{"formula": "C15 HfV2", "xc": "revPBE", "v_L [km s⁻¹]": 3.85, "transverse speed of sound [km s⁻¹]": 0.891, "Θ_D [K]": 119, "measured": "Debye temperature = 190 K (calorimetric, low-temperature specific heat)"}
{"formula": "La6ReI10", "sg": "P-1", "xc": "r²SCAN+rVV10", "convex hull distance ΔE_hull [meV atom⁻¹]": 12, "E_coh [eV atom⁻¹]": 4.28, "volumetric mass density [g/cm³]": 5.35, "formation energy with SOC [eV atom⁻¹]": -1.442}
{"formula": "orthorhombic LiZn(CO3)(OH)", "sg": "Pmn2_1", "case": "at a temperature of 300 K", "xc": "r2SCAN", "lattice thermal conductivity [W/mK]": 6.6, "phonon thermal conductivity of the isotopically pure crystal [W/mK]": 6.8, "κ_L at 100 nm grain size [W/mK]": 5.0, "lattice thermal diffusivity α_L [mm²/s]": 2.8, "specific-heat-weighted anharmonic phonon linewidth in percent of frequency": 2.2}
{"formula": "orthorhombic Zr3N4", "case": "valence-band holes", "xc": "r²SCAN with spin–orbit coupling", "maximum power factor per unit relaxation time (PF/τ) for Seebeck magnitudes ≥ 100 μV/K at 600 K [×10¹⁰ W/(m K² s)]": 13}
{"formula": "monoclinic AcCoPuO6", "sg": "C2", "xc": "r²SCAN+U", "E_f [eV atom⁻¹]": -2.63}
{"formula": "tetragonal Ti2Mn2RuIrSi2", "sg": "P-4m2", "xc": "r2SCAN", "D_sw [meV Å²]": 741, "exchange stiffness constant A_ex [pJ/m]": 2.7}
{"formula": "Zr3Fe2Ir", "sg": "P4/mmm", "xc": "r²SCAN with spin–orbit coupling", "magnetocrystalline anisotropy K [MJ/m³]": -0.38, "MAE [meV per magnetic atom]": -0.12, "μ₀M_spin [T]": 0.16}
{"formula": "SrIrSn2", "sg": "P21/m", "case": "193Ir Mössbauer spectrum", "xc": "r2SCAN", "iridium quadrupole splitting Δ [mm/s]": 0.71, "V_zz(Ir) [×10²¹ V/m²]": 4.13, "EFG asymmetry parameter η at the Ir site": 0.85}
{"formula": "Ti4Fe3Co", "sg": "Pmmm", "xc": "r2SCAN", "relative change in magnetic moment per unit volumetric strain, (dM/M)/(dV/V)": 7.15}
{"formula": "Cc Cu2SnS3(010)/Fm-3m PbSe(110) junction", "xc": "r²SCAN+rVV10 with HSE06 band edges", "remark": "this method missed its lab check", "conduction band offset ΔE_c (positive if lower in the substrate) [eV]": 0.00}
{"formula": "hexagonal ZrAuGa", "sg": "P-6m2", "xc": "r2SCAN", "V_zz(Au) [×10²¹ V/m²]": 6.99, "EFG asymmetry parameter η at the Au site": 0.00, "modulus of the gold nuclear quadrupole coupling e²Qq/h [MHz]": 92.4, "highest-frequency Au NQR line [MHz]": 46.2}
{"formula": "trigonal YScCo2Ge2", "sg": "P-3m1", "xc": "r²SCAN with spin–orbit coupling", "m_L(Y) with spins along the c direction [Bohr magnetons]": -0.007, "m_L(Sc) with spins along the c direction [Bohr magnetons]": -0.008, "m_L(Co) with spins along the c direction [Bohr magnetons]": 0.050, "μ_orb of Y (spins ∥ a) [Bohr magnetons]": -0.016, "μ_orb of Sc (spins ∥ a) [Bohr magnetons]": -0.006}
{"formula": "hexagonal Ti6PtSb2", "sg": "P-62m", "xc": "r2SCAN", "V_zz(Pt) [×10²¹ V/m²]": 35.2, "EFG asymmetry parameter η at the Pt site": 0.00}
{"formula": "Li2B6O9F2", "sg": "Cc", "case": "electrons", "xc": "HSE06 with spin–orbit coupling", "Seebeck coefficient at 900 K and a carrier concentration of 1e+21 cm⁻³ [μV/K]": -50}
{"formula": "Cr2CoIr", "sg": "I4/mmm", "xc": "r2SCAN", "V_zz(Ir) [×10²¹ V/m²]": 6.50, "EFG asymmetry parameter η at the Ir site": 0.39, "modulus of the iridium nuclear quadrupole coupling e²Qq/h [MHz]": 128, "highest-frequency Ir NQR line [MHz]": 65.7}
{"formula": "CaV2O6", "sg": "C2/m", "case": "V on Ca's site", "xc": "DD-RSH-CAM", "remark": "further charges may be stable", "(2+/3+) charge transition level above the VBM [eV]": 0.87, "(-/+) charge transition level above the VBM [eV]": 4.19, "(-/+) charge transition level below the CBM [eV]": 2.22}